DFT results

With ωB97M-V/SMD//B3LYP-D4, we obtain for the cleavage of the Si(OH)2-O Si-O bond in ring Si(OH)2O(SiH2O) (strained-SiO2 cluster model) by HF in the presence of H3PO4, in water (explicit solvation by 3 extra waters, 1 molar etchant in preassociated form, associative channel) (remark: this method missed its lab check; in ωB97M-V/SMD it lies below a neighboring minimum, so is no barrier from that side) a Gibbs energy of the second transition state relative to the separated reactants (Si-O breaks and H transfer, 25 °C) of -21.3 kJ/mol.
With PBE0-D3(BJ)/SMD//B3LYP-D4, we obtain for aqueous cleavage of the Ge-O bond of Ge(OH)F2-OSiH3 (a cluster model of SiGe's oxide) by H2O2 with its O-O bond intact (3 additional explicit water molecules, 1 M etchant, associative mechanism) (remark: this method missed its lab check; in ωB97M-V/SMD it lies below a neighboring minimum, so is no barrier from that side) a Gibbs energy of the second transition state relative to the separated reactants (H transfer, 25 °C) of 8.5 kJ/mol.
With PBE0-D3(BJ)/SMD//B3LYP-D4, we obtain for H3O⁺-assisted cleavage of the Zr–N bond in ZrF3-NHZr(OH)3 (a model cluster for the oxidized zirconium nitride surface) by HF in water (microsolvated by 3 additional H2O, c(preassociated etchant) = 1 mol/L, entering ligand first adds to the metal center) (remark: this method missed its lab check; includes the metal's uptake of water; the metal may hold too few waters; forms with a further bridge, which can be much lower, were left out) a Gibbs energy of the second transition state relative to the separated reactants (Zr-N breaks, 25 °C) of -152.5 kJ/mol.
Calculations on the aqueous cleavage of the Si-N bond of Si(NH2)3-N(SiH3)2 (a cluster model of silicon nitride) by HF2⁻ with NH4⁺ (3 further explicit waters, etchant at 1 mol/L, its parts already together, associative path) with r2SCAN-D4/SMD//B3LYP-D4 (remark: this method missed its lab check) yield a Gibbs energy of the second transition state relative to the separated reactants (H transfer, 25 °C) of -26.2 kJ/mol and a Gibbs energy of the third transition state relative to the separated reactants (Si-F forms, 25 °C) of -13.6 kJ/mol.